Formula  Case  Method  Remark  Result
amorphous SiO₂ with 4.1 OH/nm²  band of the bend of OH bonded to Si (mixed with the Si-O stretch of OH bonded to Si; motion of the slab's own bonds; the 2nd highest in wavenumber of 3 such; one mode per cell) at the reacting site before the step O-H* + (O)2Hf(C5H5)(NMe2)* → (O)3Hf(C5H5)* + HNMe2 (earlier: HfCp(NMe2)3 binds at O-H and loses NMe2 as HNMe2, then the grafted group loses NMe2 as HNMe2 to another O-H), 1.5 nm² cell  r2SCAN+rVV10  such values missed their lab check in r2SCAN+rVV10; one small patch, and a learned potential made the glass  harmonic frequency 1061 cm^-1
β-Si₃N₄(0001) (NH₂: 6.0 nm⁻², NH: 6.0 nm⁻²)  band of the symmetric N-C stretch of CH3 bonded to N (one mode per cell) at the reacting site after the step N-Hf(NH2)(NMe2)2* + NH3 → N-Hf(NH2)2(NMe2)* + HNMe2 (earlier: Hf(NMe2)4 binds at N-H and loses NMe2 as HNMe2, then NH3 replaces the grafted group's NMe2 with NH2, releasing HNMe2), 1.5 nm² cell  r2SCAN+rVV10  such values missed their lab check in r2SCAN+rVV10; the product may have lower forms  harmonic frequency 972 cm^-1; ω_harm (D in place of H) 836 cm^-1